{"formula": "GaIn2Zr", "sg": "P4/mmm", "xc": "AM05", "electronic density of states near the Fermi level (within about 0.4 eV) [states/eV per atom]": 0.435}
{"formula": "Ti3Ag3Au", "sg": "Cmcm", "xc": "PBEsol+DMFT", "largest lasting magnetic moment of any d shell in the paramagnetic regime [μB]": 0.483, "max. d-shell μ_inst [μB]": 1.718, "mass enhancement factor": 1.376}
{"formula": "L10 PtCo", "sg": "P4/mmm", "case": "Sc incorporated on the Pt sublattice (ScPt), substituted fraction x = 1/16", "xc": "DFT (PBEsol)", "substitutional energy [eV]": -1.08}
{"formula": "Cd2MgTe2Se", "sg": "P1", "xc": "vdW-DF-C09", "remark": "doubtful: it includes the strain energy of another functional's geometry", "ΔH_mix relative to MgCd2Te3 (Cc) and MgCd2Se3 (Cc) [meV per atom]": 11.1}
{"formula": "Sr2Mn2SnO8", "sg": "C2/m", "case": "(110) surface, 5.2 Å film", "xc": "PBEsol+DMFT", "largest lasting magnetic moment of any d shell in the paramagnetic regime [μB]": 2.898, "max. d-shell μ_inst [μB]": 3.112}
{"formula": "BiTb2O2", "sg": "I4/mmm", "case": "(1 0 0) surface, slab thickness = 5.8 Å", "xc": "DFT (PBEsol)", "mean NN distance [Å]": 2.342, "film thickness (nucleus to nucleus) [Å]": 3.968, "closest atom–atom distance [Å]": 2.117}
{"formula": "Fe6CoPtNi4", "sg": "Cm", "case": "neutral Pt-on-Ni antisite (site 1 of 4), 36-atom cell, from the pure elements", "xc": "r2SCAN meta-GGA", "formation energy E_f [eV]": -0.46}
{"formula": "Ga2CoFe4", "sg": "R-3m", "xc": "PBEsol+DMFT", "largest lasting magnetic moment of any d shell in the paramagnetic regime [μB]": 2.061, "max. d-shell μ_inst [μB]": 2.466}
{"formula": "Au6AgSn5", "sg": "Pm", "case": "neutral Sn vacancy (site 1 of 5), 24-atom cell, from the pure elements", "xc": "DFT-LDA", "remark": "doubtful: it includes the strain energy of another functional's geometry", "formation energy E_f [eV]": 1.82}
{"formula": "orthorhombic copper germanate", "sg": "Pmma", "case": "Se incorporated on the Ge sublattice (SeGe), Se doping level: 12.5%", "xc": "r2SCAN+rVV10", "remark": "not the ground state", "unit-cell parameter a [Å]": 8.221, "unit-cell edge length b [Å]": 3.000, "unit cell dimension c [Å]": 4.768, "mean distance between the dopant and its 4 nearest neighbours [Å]": 1.887, "change in average atomic volume [%]": 0.960}
{"formula": "Ni12Hf2Si7", "sg": "P-3", "xc": "r2SCAN meta-GGA", "unit-cell parameter a [Å]": 9.149, "unit cell dimension c [Å]": 3.512}
{"formula": "LaRhNiAl2", "sg": "Cmme", "case": "Cu substituting for Rh, 1 in 6", "xc": "r2SCAN+SOC", "electronic density of states near the Fermi level (within about 0.4 eV) [states/eV per atom]": 0.639}
{"formula": "Ru2LaGe2", "sg": "I4/mmm", "case": "(1 0 0) surface, slab thickness = 4.3 Å", "xc": "r2SCAN+SOC", "electronic density of states near the Fermi level (within about 0.2 eV) [states/eV per atom]": 0.980}
{"formula": "Ga2Al5N7", "sg": "C2/m", "case": "(100) surface, 9.1 Å film", "xc": "r2SCAN+D3(BJ)+SOC", "remark": "doubtful: the cells may differ in a second way, such as a distortion that only some of them made, so their differences needn't come from the stated change", "calculated min. direct gap [eV]": 2.684}
{"formula": "Ta2MoCo9", "sg": "P-3m1", "case": "(0001) surface, 6.2 Å film", "xc": "r2SCAN meta-GGA", "mean NN distance [Å]": 2.499, "film thickness (nucleus to nucleus) [Å]": 4.197, "closest atom–atom distance [Å]": 2.480}
{"formula": "Pd4Cr", "sg": "I4/m", "xc": "MVS", "remark": "not the ground state", "calculated band gap Eg [eV]": 0.00}
{"formula": "HfTaNbC3", "sg": "P4mm", "case": "neutral Hf vacancy (site 1 of 2), 48-atom cell", "xc": "HSE06 hybrid DFT", "electronic density of states near the Fermi level (within about 0.4 eV) [states/eV per atom]": 0.214}
{"formula": "Co4Si3Ge", "sg": "Cm", "xc": "BEEF-vdW", "electronic density of states near the Fermi level (within about 0.4 eV) [states/eV per atom]": 0.616, "ΔH_mix relative to CoGe (C2/m) and CoSi (C2/m) [meV per atom]": 10.33}
{"formula": "Pb3STe2", "sg": "C2/m", "xc": "HISS", "calculated band gap Eg [eV]": 1.08}
{"formula": "CuAlSe2", "sg": "P42/m", "case": "(101) surface, 8.3 Å film", "xc": "HSE12", "calculated band gap Eg [eV]": 3.43, "lab value": "bulk CuAlSe2 (I-42d): band gap 2.6 eV"}
{"formula": "Co3VSi5", "sg": "I-4m2", "case": "Ni incorporated on the Co sublattice (Ni_Co) (next to 8 Si), substituted fraction x = 1/12", "xc": "DFT-LDA", "remark": "doubtful: it includes the strain energy of another functional's geometry", "substitutional energy [eV]": 0.00}
{"formula": "HfNbCSn", "sg": "P-3m1", "case": "(11-20) surface, slab thickness = 4.9 Å", "xc": "DFT (PBEsol)", "work function φ [eV]": 3.59}
{"formula": "M-gadolinium niobate", "xc": "r2SCAN meta-GGA", "total spin moment per cell [μB]": 28, "largest on-site spin moment [μB]": 6.750}
{"formula": "InNiCoSb", "sg": "Pmma", "xc": "AM05", "electronic density of states near the Fermi level (within about 0.4 eV) [states/eV per atom]": 0.724, "spin polarization ratio near the Fermi energy [%]": -31.47, "largest on-site spin moment [μB]": 0.839}